We ran PBEsol on Mg6SnAl in P4/mmm (on the lattice of Mg6GaAl) and found that its calculated E_g is 0.00 eV.
When Ge₂SeTe in Pmn2₁, No. 31 (+2.4% (010) biaxial strain, out-of-plane dimension fixed) is calculated with HSE06, the calculated E_g is 1.17 eV.
We ran B1WC on HfCa₃Sr₃O₈ in C2/m, No. 12 and found that its calculated E_g is 5.30 eV.
When potassium ytterbium selenide in P6₃/mmc, No. 194 is calculated with TASK (remark: 4f levels left out), the calculated E_g is 3.35 eV.
We ran LDA on PbGe₂Si₅ in Pmm2, No. 25 (+1.2% uniaxial strain parallel to [001]) and found that its calculated E_g is 0.00 eV.
When Au₈Fe₃ in C2/m, No. 12 (opposite spins on successive (010) layers) is calculated with PBEsol, the calculated E_g is 0.00 eV.
We ran PBEsol on GaPt₄Sc₅ in P4/mmm, No. 123 and found that its calculated E_g is 0.00 eV.
We ran PBEsol+DMFT on Cu4S3 in I41/amd and found that its calculated E_g is 0.00 eV.